Calculated properties

PBE+U predicts that a (100) slab of LiCuO₂ [No. 12] (7.5 Å slab) (remark: doubtful: it includes the strain energy of another functional's geometry) has a surface formation energy of 0.11 J m-2.

PET-OMat-S (machine-learned potential) gives a (101̄0) slab of ε-TaN [No. 189] (7.6 Å slab) a surface formation energy of 2.13 J m-2.

DFT-PBEsol gives a (010) slab of MgCd₂Te₃ [No. 44] (6.9 Å slab) a surface formation energy of 0.30 J m-2.

PET-MAD-S 1.6 (machine-learned potential) gives a (110) slab of PtNiSi₂ [No. 99] (6.9 Å slab) a surface formation energy of 0.82 J m-2.

DFT-PBE gives a (112̄0) slab of ordered Cd₀.₂₅Hg₀.₂₅Zn₀.₅S [No. 156] (7.9 Å slab) (remark: doubtful: it includes the strain energy of another functional's geometry) a surface formation energy of 0.29 J m-2.

DFT-PBE predicts that a (110) slab of CaV₂O₆ [No. 12] (3.4 Å slab) (remark: doubtful: it includes the strain energy of another functional's geometry) has a surface formation energy of 0.37 J m-2.

DFT-PBE predicts that a (001) slab of FeSb₂ [No. 58] (6.6 Å slab) has a surface formation energy of 0.96 J m-2.

rSCAN gives a (112̄0) slab of SrGaSiH [No. 156] (4.2 Å slab) (remark: doubtful: it includes the strain energy of another functional's geometry) a surface formation energy of 0.86 J m-2.

DFT-PBE gives a (001) slab of B20 CoSi (4.4 Å slab) a surface formation energy of 1.86 J m-2.

DFT-PBE predicts that a (001) slab of Hf₃Co₂Ge₃ [No. 63] (6.6 Å slab) (remark: doubtful: it includes the strain energy of another functional's geometry) has a surface formation energy of 1.62 J m-2.

DFT-r2SCAN gives the (100) surface of ZrTiGeSi3 [C2] (4.4 Å film) a surface formation energy of 1.38 J m-2.

PET-OMAD-S (machine-learned potential) gives a (001) slab of NbIrGe [No. 62] (11.2 Å slab) a surface formation energy of 2.45 J m-2.

DFT-PBEsol gives a (010) slab of MoFeP [No. 62] (5.5 Å slab) (remark: doubtful) a surface formation energy of 3.19 J m-2.

DFT (LDA) gives a (112̄0) slab of Cd₃S₂Se [No. 156] (6.4 Å slab) (remark: doubtful: it includes the strain energy of another functional's geometry) a surface formation energy of 0.50 J m-2.

DFT (LDA) gives the (010) surface of α-SnS [Pnma] (6.0 Å film) (remark: doubtful) a surface formation energy of 0.63 J m-2.

PET-MAD-S 1.6 (machine-learned potential) gives a (110) slab of YAlSi [No. 63] (7.4 Å slab) a surface formation energy of 1.57 J m-2.

DFT-r2SCAN gives a (112̄0) slab of ordered AlP₀.₅As₀.₅ [No. 156] (7.8 Å slab) (remark: doubtful: it includes the strain energy of another functional's geometry) a surface formation energy of 0.84 J m-2.

PET-OMAD-S (machine-learned potential) gives a (112̄0) slab of wurtzite CdTe (11.7 Å slab) a surface formation energy of 0.23 J m-2.

PET-MAD-S 1.6 (machine-learned potential) gives a (0001) slab of Hf₃Sb [No. 194] (5.1 Å slab) a surface formation energy of 1.56 J m-2.

CHGNet 0.3.0 (machine-learned potential) predicts that a (100) slab of ordered Ta₀.₅Nb₀.₅Te₄ [No. 89] (6.5 Å slab) has a surface formation energy of 0.01 J m-2.

PBEsol+D3(BJ) gives a (110) slab of cubic GaP (9.6 Å slab) a surface formation energy of 1.16 J m-2. When it is measured, the surface energy is 1.5 J/m² (single crystal, (110) face, indentation bend fracture).

DFT-r2SCAN gives the (110) surface of TaVC2 [P4/mmm] (6.5 Å film) a surface formation energy of 1.52 J m-2.

PET-MAD-S 1.6 (machine-learned potential) predicts that a (110) slab of PbSnO₂ [No. 74] (3.9 Å slab) has a surface formation energy of 0.46 J m-2.

MACE-MPA-0 (machine-learned potential) predicts that a (112̄0) slab of VTiCN [No. 160] (8.8 Å slab) has a surface formation energy of 2.44 J m-2.